First-principles data

When the (100) surface of Ti2Si (space group I4/mcm) (6.1 Å film) is calculated with DFT (PBEsol), the work function φ is 3.12 eV.
When a (10-10)-oriented surface of MAX-phase V2GaC (slab thickness = 10.0 Å) is calculated with r²SCAN+SOC, the work function φ is 4.02 eV.
We ran DFT (r2SCAN) on a (100)-oriented surface of As1 La1 Ru2 Si1 (space group I4mm) (slab thickness = 8.4 Å) and found that its work function φ is 4.00 eV.
We ran hybrid DFT (HSE06) on a (110) slab of Mo1 Nb4 (~10 Å thick ({310} of the parent cubic lattice), outermost Nb replaced by W) and found that its work function φ is 4.08 eV.
When the (100) surface of In4AlP4Sb (space group I-4m2) (6.3 Å film) is calculated with DFT (r2SCAN), the work function φ is 4.74 eV.
We ran DFT (PBEsol) on a (100)-oriented surface of Al1 Au2 La2 (space group P4/mbm) (slab thickness = 11.8 Å) and found that its work function φ is 2.71 eV.
When a Cl dopant on a Te site (Cl_Te) (site 3 of 6) in a sheet of Sb3 Sn1 Te6 (1 out of 12) is calculated with r²SCAN+D3(BJ)-ATM (remark: doubtful), the work function φ is 4.93 eV.
When a (100)-oriented surface of Ge2 Pd2 Sr1 (space group I4/mmm) (slab thickness = 4.4 Å) is calculated with DFT (PBEsol), the work function φ is 3.74 eV.
We ran DFT (LDA) on a neutral Te-on-Sb antisite (site 3 of 3) in a sheet of ScSbSe2Te (30-atom cell) (remark: doubtful) and found that its work function φ is 4.60 eV.
We ran DFT (PBEsol) on the (010) surface of ZrTiPt2Si2 (space group Pmc21) (22.3 Å film) and found that its work function φ is 3.93 eV.
When the (001) surface of Ti3MoRh (space group Cmcm) (8.8 Å film) is calculated with DFT (PBEsol), the work function φ is 4.52 eV.
We ran DFT (PBEsol) on the (001) surface of AgInSn3 (space group C2/m) (17.4 Å film) and found that its work function φ is 4.14 eV.
When the (001) surface of TiTa6W5 (space group Immm) (6.8 Å film) is calculated with HISS, the work function φ is 5.08 eV.
We ran hybrid DFT (HSE06) on a (010)-oriented surface of Co1 Ni1 Si2 Ti2 (space group Pmc21) (slab thickness = 13.8 Å) and found that its work function φ is 3.62 eV.
When a (10-10)-oriented surface of In3 Mg3 Ni1 Rh2 (space group P-62m) (slab thickness = 19.6 Å) is calculated with r²SCAN+rVV10, the work function φ is 4.20 eV.
We ran DFT (r2SCAN) on a (110)-oriented surface of In1 Se4 Y5 (space group I4/m) (slab thickness = 12.9 Å) and found that its work function φ is 2.44 eV.
When the (11-20) surface of MoPd3 (space group R-3m) (8.2 Å film) is calculated with MS-B86bl, the work function φ is 4.38 eV.
When a (010)-oriented surface of Ag5 Ba6 Pd1 (space group Cmmm) (slab thickness = 16.7 Å) is calculated with DFT (PBEsol), the work function φ is 2.37 eV.
We ran DFT (PBEsol) on a (100) slab of Ba1 Ni2 Si1 (approximately 10 Å thick) and found that its work function φ is 2.87 eV.
We ran hybrid DFT (HSE06) on a (010)-oriented surface of C4 Mo2 Nb1 Ti1 (space group C2/m) (slab thickness = 6.1 Å) and found that its work function φ is 4.10 eV.
When a (10-10)-oriented surface of Al1 Au4 Mg1 Zn2 (space group R-3m) (slab thickness = 3.9 Å) is calculated with DFT (PBEsol), the work function φ is 4.26 eV.
We ran hybrid DFT (HSE06) on a (010)-oriented surface of Co1 Pd1 Y4 (space group C2/c) (slab thickness = 13.1 Å) and found that its work function φ is 3.00 eV.
We ran DFT (r2SCAN) on a (10-10)-oriented surface of Nb1 P3 Ta2 (space group R32) (slab thickness = 8.2 Å) and found that its work function φ is 4.14 eV.
When a P dopant on a S site (P_S) (site 3 of 5) in a sheet of Hf3 S10 Ti2 (1 out of 20) is calculated with hybrid DFT (HSE06) (remark: doubtful), the work function φ is 6.52 eV.
We ran DFT (r2SCAN) on a (0001)-oriented surface of tricopper silicide (Cu3Si) (space group P63/mmc) (slab thickness = 4.1 Å) and found that its work function φ is 4.69 eV.
When a (110)-oriented surface of In1 Ni1 Ru1 Zr1 (space group F-43m) (slab thickness = 6.7 Å) is calculated with DFT (r2SCAN), the work function φ is 4.24 eV.
When a (10-10)-oriented surface of La2 Pd6 Sn1 (space group P-3m1) (slab thickness = 9.9 Å) is calculated with hybrid DFT (HSE06), the work function φ is 3.25 eV.
When a (10-10)-oriented surface of Hg2 U1 (space group P6/mmm) (slab thickness = 17.6 Å) is calculated with PBEsol+SOC, the work function φ is 4.58 eV.
When the (010) surface of Hf3Ni2Zn9 (space group Immm) (9.1 Å film) is calculated with DFT (PBEsol), the work function φ is 4.48 eV.
We ran DFT (r2SCAN) on a (010)-oriented surface of Cu1 Mn1 Pt3 (space group Cmcm) (slab thickness = 9.2 Å) (remark: not the ground state) and found that its work function φ is 5.57 eV.
When a (100)-oriented surface of Mg4 Zr5 (space group I4/mmm) (slab thickness = 9.4 Å) is calculated with vdW-DF3-opt1, the work function φ is 3.56 eV.
When the (100) surface of ZrTi2In5 (space group I4/mmm) (4.3 Å film) is calculated with hybrid DFT (HSE06), the work function φ is 3.95 eV.